Simulation summary

[r²SCAN] CaPtAs (P-6m2), (11-20) surface, 8.4 Å film: E_vac − E_F = 4.09 eV
[PBEsol] CaCu2As2 (P-3m1), (11-20) surface, 4.0 Å film: E_vac − E_F = 4.05 eV
[PBEsol] TaCoCuAl(110) (F-43m), film 4.2 angstroms in thickness: E_vac − E_F = 4.61 eV
[HSE06] NbWMo4(010) (Cmm2), film 11.2 angstroms in thickness: E_vac − E_F = 4.61 eV
[PBEsol+D3(BJ)] Ga5P2As2Sb (C2), (100) surface, 4.5 Å film (remark: doubtful): E_vac − E_F = 4.44 eV
[PBEsol] Ti5Co7(10-10) (P-3m1), film 4.1 angstroms in thickness: E_vac − E_F = 4.10 eV
[BEEF-vdW] Ta5Ru6Pt (Immm), (010) surface, 10.2 Å film: E_vac − E_F = 4.39 eV
[r²SCAN] La4Ir2Rh(001) (C2/m), film 12.6 angstroms in thickness: E_vac − E_F = 2.72 eV
[rev-vdW-DF2] Sc2Ni6Si, (0001)-oriented slab, thickness t ≈ 11 Å (ordered-cell indices), Pt substitution at the outermost Ni sites: E_vac − E_F = 5.05 eV
[r²SCAN] IrGe (Pnma), (100) surface, 5.6 Å film: E_vac − E_F = 5.02 eV
[MGGAC] PtNi5Al6 (Cmmm), (010) surface, 18.5 Å film: E_vac − E_F = 4.90 eV
[r²SCAN] Mg2Au3Cu (Cmmm), (010) surface, 13.4 Å film: E_vac − E_F = 4.35 eV